[DFT-r2SCAN] ZrN in #225, stretched along [210], otherwise unconstrained: minimum Zr–N distance at maximum stress among atoms that are neighbors in the unstrained crystal = 2.24 angstrom, max. Zr-N interatomic distance at max. stress (zero-strain neighbor list) = 2.56 angstrom